Co2(PO4)F in I41/amd by r2SCAN+U+rVV10 → net magnetic moment μ 0.0 μ_B/atom
AgIn5S8 in F-43m by r2SCAN meta-GGA → theoretical density 4.84 g/cm³, energy relative to competing phases -13 meV per atom, cohesive energy per atom 3.47 eV per atom [measured: AgIn5S8 (spinel, Fd-3m): density 4.85 g/cm³ (directly measured, not X-ray)]
GeReF8 in P4/mbm by r2SCAN+rVV10 → theoretical density 5.80 g/cm³, cohesive energy per atom 4.26 eV per atom
Cs₂Ta₃I₆Cl₃ in #148 by rev-vdW-DF2 → theoretical density 5.07 g/cm³, energy relative to competing phases 32 meV per atom
Ba(OH)2·H2O in Pmc21 by r2SCAN+rVV10 → net magnetic moment μ 0.0 μ_B/atom
barium germanate in #36 by HSE06 hybrid DFT → calculated VBM–CBM gap 5.0 eV
Mn2GeSe4 in P-42m by r2SCAN meta-GGA → net magnetic moment μ 0.0 μ_B/atom
Ba₂(ClO₄)Cl₃ in #31 by r2SCAN meta-GGA → average volume per atom 22 Å^3/atom